First-principles data

formula & method & remark & result \\
\hline
R-3m Bi4Se3(0001) on Fm-3m SrO(100) & r²SCAN+rVV10 & - & shortest interatomic distance across the interface 3.32 Å; dipole potential step across the interface 0.932 eV \\
trigonal zirconium disulfide (0001)/tetragonal Ca$_{4}$Sb$_{2}$O(001) interface & r²SCAN+rVV10 & - & work of interfacial separation 0.548 J m⁻²; shortest interatomic distance across the interface 2.94 Å; dipole potential step across the interface 1.16 eV \\
hexagonal titanium monoselenide (10-10)/tetragonal dihafnium silicide (001) interface & r²SCAN+rVV10 & - & work of interfacial separation 2.86 J m⁻²; shortest interatomic distance across the interface 2.57 Å; contact potential difference V$_{CPD}$ -0.325 eV \\
cubic carbon(110)/cubic ScAuSn(110) interface & r²SCAN+rVV10 & - & shortest interatomic distance across the interface 2.20 Å \\
cubic palladium(100)/orthorhombic AlInN$_{2}$(100) [wurtzite (11-20)] interface, coincidence cell 3 & r²SCAN+rVV10 with HSE06 band edges & this method failed a lab check: a barrier's change between two metals on one substrate & barrier height Φ$_{Bn}$ 0.993 eV; barrier height Φ$_{Bp}$ 1.52 eV \\
monoclinic Nb$_{2}$Se(001)/trigonal BaMg$_{2}$P$_{2}$(10-11) interface & r²SCAN+rVV10 & this method failed a lab check: work of separation & work of interfacial separation 0.882 J m⁻² \\
Fm-3m TiN(100) on Fm-3m SrO(100) & r²SCAN+rVV10 & - & shortest interatomic distance across the interface 1.87 Å; dipole potential step across the interface 1.55 eV \\
hexagonal Ta$_{2}$AlC(0001)/hexagonal molybdenum diselenide (0001) interface & r²SCAN+rVV10 & this method failed a lab check: work of separation & work of interfacial separation 1.62 J m⁻² \\